Calculated properties

[r²SCAN] orthorhombic Al1 La4 O1 Sn1 (Cmcm, orthorhombic): DOS at E_F with SOC = 0.72 per eV per atom
[r²SCAN] YbNi2H6 (P6/mmm): DOS at E_F with SOC = 0.58 per eV per atom
[r²SCAN] orthorhombic Cu1 Hf4 Ni3 (Pmm2, orthorhombic): DOS at E_F with SOC = 0.60 per eV per atom, cohesive energy with SOC = 5.62 eV per atom
[r²SCAN] monoclinic B1 Pt1 Rh3 (C2/m, monoclinic): DOS at E_F with SOC = 1.02 per eV per atom, cohesive energy with SOC = 5.57 eV per atom
[r²SCAN] tetragonal Pt1 Rh2 Sb1 (P4/mmm, tetragonal): DOS at E_F with SOC = 0.68 per eV per atom
[r²SCAN+rVV10] monoclinic Se5 Sn1 Y6 (C2/m, monoclinic): DOS at E_F with SOC = 0.39 per eV per atom
[r²SCAN] tetragonal Ni9 Si2 W1 (P4/mmm, tetragonal): DOS at E_F with SOC = 0.68 per eV per atom, cohesive energy with SOC = 5.10 eV per atom
[r²SCAN] HfCu2As2 (P-3m1): DOS at E_F with SOC = 0.12 per eV per atom
[r²SCAN] tetragonal Ni9 Sb2 V1 (P4/mmm, tetragonal): DOS at E_F with SOC = 0.60 per eV per atom
[r²SCAN] tetragonal Ca1 Rh2 Sb2 (P4/nmm, tetragonal): DOS at E_F with SOC = 0.52 per eV per atom
[r²SCAN+rVV10] rhombohedral Ag6 Br12 Re1 (R-3, rhombohedral): DOS at E_F with SOC = 0.39 per eV per atom
[r²SCAN] trigonal Bi1 Pd1 Se1 (P3m1, trigonal): DOS at E_F with SOC = 0.47 per eV per atom